DFT results

Crystal	Space group	Method	Result
In2ZrSe3	P2_1/m	r²SCAN+rVV10	hole mass parallel to the c-axis 0.18 m0; effective mass of holes in the b direction 0.84 m0; hole effective mass along a* 0.89 m0
Ti4CN3	Pm-3m	r2SCAN meta-GGA	N_3d(EF) of Ti in states/(eV·Ti atom) 0.60; N_2p(EF) of C in states/(eV·C atom) 0.13; N_2p(EF) of N in states/(eV·N atom) 0.098
Ti4ZnGaC2	P-6m2	r2SCAN meta-GGA	ρλ product along the least favorable axis 61.2 ×10⁻¹⁶ Ω m²
Co3(PO4)4	P2_1/c	HSE06 hybrid DFT	computed band gap 0.59 eV
NiAlTe	R3m	HSE06 hybrid DFT	computed band gap 0.00 eV
Sr2Au6Sn3	P-62m	r2SCAN meta-GGA	minimum gold–tin bond distance d_min 2.67 angstrom; minimum strontium–gold bond distance d_min 3.40 angstrom
AuSiF6	P-1	r2SCAN meta-GGA	computed smallest direct band-gap energy Eg,dir 1.63 eV; computed E_gap with SO coupling 1.49 eV
Ra2NiPoO6	R-3m	r²SCAN+U	maximum spin moment within an atomic sphere 1.64 μB
VFeNiRh	Pmmm	r2SCAN meta-GGA	absorption cross section per unit volume of a small sphere in water from 400 to 700 nm 7.4 μm²/μm³; absorption cross section per unit volume of a small sphere in water from 700 to 1350 nm 2.3 μm²/μm³
Y2Au2Si3	Cmcm	r2SCAN meta-GGA	reflection dip wavelength λ_dip 410 nm; R_min at the reflectivity dip 48 %
NaMgAsTe3	P2_1/m	r²SCAN+rVV10	formation energy relative to the convex hull 57 meV/atom; cohesive energy (E_coh) 2.84 eV per atom; density ρ 4.66 g cm⁻³; SOC-corrected formation energy -0.585 eV per atom
Ag3Ga2	Pnma	r2SCAN meta-GGA	real part of the dielectric constant at a wavelength of 633 nm -27; dielectric loss factor ε″ at 633 nm wavelength 18